formula, case, method, remark, result
"interstitial O near the Al2O3/GaAs(001) interface, the GaAs being Ga-terminated", "0.5 Å into the GaAs from interface 2, the lower cation-terminated (001) face of GaAs against Al2O3, bonded to 1 As + 1 Ga at charge 0, bonded to 1 Al + 2 Ga at charge -2", HISS, one site in one model; one charge is only metastable; its depth differs with its charge; the same calculation in HSE06 missed its lab check, transition level above valence band of GaAs (0/-1) 2.08 eV
an O vacancy near the interface of HfO2 on GaAs(110), "4.2 Å into the amorphous HfO2 from interface 1, the upper (110) face of GaAs against HfO2, at a site bonded to 4 Hf", HSE06, one site in one model; a metastable level; includes a wider rearrangement of the stack; not converged with the cell's size; this method missed its lab check, transition level above valence band of GaAs (+1/0) 0.12 eV; transition level below conduction band of GaAs (+1/0) 1.13 eV; transition level above valence band of amorphous HfO2 (+1/0) 3.55 eV; transition level below conduction band of amorphous HfO2 (+1/0) 2.00 eV
P vacancy near the pseudomorphic In0.5Ga0.5P/GaAs(001) interface, "d_int = 6.3 Å in In0.5Ga0.5P (interface #1), 1NN shell: 2 Ga, 2 In", TASK, one site in one model; includes a wider rearrangement of the stack; the same calculation in HSE06 missed its lab check, transition level above valence band of GaAs (-1/-3) 1.33 eV